First-principles data

r²SCAN gives titanium disilicide (TiSi$_2$) in #70 (C54 structure, axes b < a < c, in tension along [110], other stresses relaxed) (remark: not checked against measurements) an engineering tensile strain at peak stress of 14.6 %.